DFT results

When an H atom (neighbours Ga at 1.69 Å (which has 3 O), Zn at 1.74 Å (3 O); nearest O at 2.56 and 2.65 Å) at interstitial H (charge -1; as H on metal; nearest metals Ga at 1.7 Å, Zn at 1.7 Å, Ga at 3.0 Å, In at 3.3 Å and Ga at 3.4 Å) in InGaZnO4 in the amorphous state is calculated with LAK on r2SCAN geometries (remark: such values missed their lab check, which had only other elements; a learned potential made the glass; the structure isn't a minimum in HSE06; usually not the lowest form at this charge), the quadrupole coupling C_Q of ²H is 0.063 MHz and the field-gradient asymmetry η is 0.38.